At the optB88-vdW//rev-vdW-DF2 level, CH2CNC adsorbed on Ru(0001) with a precoverage of 7.9 CH nm⁻² (1.02 nm² cell) (remark: the same calculation in rev-vdW-DF2 missed its lab check on clean surfaces; the layer rearranges into a lower form than its reference) shows a formation energy (against CH4(g), NH3(g) and H2(g)) of 4.15 eV and a change in adsorption energy from the clean surface (positive if weaker) of 0.32 eV.
At the rev-vdW-DF2 level, CH3N adsorbed on Ir(111) (remark: this method missed its lab check) shows a formation energy (against CH4(g), NH3(g) and H2(g)) of 0.34 eV.